DFT results

ZnMo2O4 [P1] by HSE => calculated E$_{g}$ (direct) 2.50 eV